Simulation summary

With r²SCAN, we obtain for BaNi2P2O8 in R-3 a net magnetic moment of 0.31 μB/atom.

With LDA, we obtain for Sn5TeSe5 in P-1 a density of states within about 0.4 eV of the Fermi level of 0.421 states/eV per atom.

With HSEsol, we obtain for the (010) surface plane of Zn2MgSrF8 in Cmmm (3.5 Å film) a calculated band gap of 5.72 eV.

Calculations on CsCl-type AlPd with HSE06 (remark: doubtful) yield a density of states within about 0.4 eV of the Fermi level of 0.286 states/eV per atom.

Calculations on a Pb-on-In substitution (Pb_In) in InAgSTe in I2_12_12_1 (1 in 8) with MACE-MPA-0 (machine-learned potential) yield a substitution energy of 0.82 eV.

With r²SCAN, we obtain for a neutral vacant Fe site (Va_Fe) in FeW2Ta3 in P4/mmm (24-atom cell, from the pure elements) a formation energy of 2.31 eV.

With r²SCAN, we obtain for BaAu2SiSe4 in I222 a volume of 27.8 Å³/atom.

Calculations on Pd substituting for Ni in 2H-BaNiO3 in P63/mmc (1 in 6) with M06-SX yield a calculated widest gap near the Fermi level of 3.677 eV and a calculated gap between filled and empty levels of 3.677 eV.

With rev-vdW-DF2, we obtain for the (001) surface of YAl in Cmcm (11.0 Å film) a calculated band gap of 0.00 eV.

With r²SCAN, we obtain for the neutral As self-interstitial (As_i) in ordered In0.2Ga0.8As0.2Sb0.8 in Cm (30-atom cell) a calculated widest gap near the Fermi level of 0.318 eV and a calculated gap between filled and empty levels of 0.000 eV.

Calculations on neutral Ru on the Pt site (Ru_Pt) in PtRuHfSi2 in I-4m2 (45-atom cell, from the pure elements) with PBEsol yield a formation energy of 0.23 eV.

With PET-OMat-S (machine-learned potential), we obtain for CuNiLaSi2 in P4/nmm a shear modulus (Hill average) of 63.86 GPa, a Young's modulus (Hill average) of 161.2 GPa, an elastic constant C11 of 197.7 GPa, an elastic constant C12 of 55.02 GPa, an elastic constant C13 of 84.58 GPa and an elastic constant C33 of 175.0 GPa.

With MACE-MPA-0 (machine-learned potential), we obtain for Ga4PtIr3 in P4/mmm (remark: without LO-TO splitting) a highest zone-center phonon frequency of 216 cm-1.

Calculations on SnAl2LaSi in Cmcm with PBEsol yield a mean distance from Sn to its 5 nearest neighbours of 2.754 Å.

With LDA, we obtain for neutral Nb on the Te site (Nb_Te) (site 4 of 8) in MoW2NbTe8 in P3m1 (36-atom cell, from the pure elements) (remark: doubtful: it includes the strain energy of another functional's geometry) a formation energy of 3.05 eV.

Calculations on the (100) surface plane of Cd6SSe5 in Cmmm (8.4 Å film) with HSE06 (remark: doubtful: it includes the strain energy of another functional's geometry) yield a surface energy of 0.28 J/m2.